Computed values

| compound | symmetry | method | magnetic moment per atom [μB per atom] |
|---|---|---|---|
| RhNiAg2 | P4/mmm | r2SCAN | 0.35 |